crystal	symmetry	system	theory	remark	result	experiment
In2N4ScY	Pm	-	HSE06 hybrid DFT	-	calculated band gap Eg 1.87 eV	-
Ag2SiS2Te	Imm2	-	DFT (PBEsol)	-	formation enthalpy -0.26 eV per atom	-
HfO4Sr2	Pbam	biaxially strained by -1.5% in the (001) plane	WC	-	calculated band gap Eg 3.39 eV	-
TiTe2	R3m	-	r2SCAN+D3(BJ)	-	mass density 6.087 g cm⁻³; average nearest-neighbor distance ⟨dNN⟩ 2.783 Å; length of lattice vector a 3.751 Å; cell parameter along the c axis 20.36 Å; Te-site bond length averaged over the 3 nearest neighbours 2.784 Å	TiTe2 (P-3m1): density 6.24 g/cm³
CdMgS3Zn	P3m1	-3.6% biaxial strain parallel to (0001), zero out-of-plane strain	rVV10	-	calculated band gap Eg 1.69 eV	-
LiN2V	I-42d	-	DFT (PBEsol)	-	hole eff. mass (directional harmonic avg.) 1.309 m0; G_VRH 49.60 GPa; Young's modulus (Voigt–Reuss–Hill average) 125.5 GPa; elastic stiffness coefficient c11 139.9 GPa; elastic stiffness coefficient c12 42.45 GPa	-
K2Mg2Si2O7	P-31m	-	PET-OMAD-S (machine-learned potential)	without LO-TO splitting	top zone-centre optical mode 912 cm⁻¹	-
BaAu2AgZn2	C2/m	-	r2SCAN meta-GGA	-	electronic DOS in a window of about ±0.4 eV centered on the Fermi energy 0.350 states/eV per atom; Γ-point frequency of the computational cell's topmost phonon branch 169.3 cm⁻¹	-
beta-Sn	I41/amd	+2% biaxial strain in the (110) plane, other dimensions held	r2SCAN meta-GGA	without LO-TO splitting	top zone-centre optical mode 117 cm⁻¹	unstrained Sn (β-Sn, I41/amd): highest zone-centre phonon 132.5 cm⁻¹ (Γ5 mode, neutron scattering)
BaCaO4Pd	P2/m	-	DFT-LDA	-	S-wave velocity of the polycrystalline material 3.001 km/s; elastic-constant Debye temperature TD 397.8 K	-
Al3InP4	R3m	-	r2SCAN meta-GGA	-	volume per atom 21.8 A^3/atom	-
AlInN2	P3m1	+1% biaxial strain parallel to (11-20), zero out-of-plane strain	r2SCAN meta-GGA	-	calculated minimum direct band gap 1.258 eV	Al0.5In0.5N (alloy, wurtzite, P63mc): optical gap 2.56 eV (film, sputtered on sapphire, degenerate n-type 10^20-10^21 cm-3, Burstein-Moss shifted)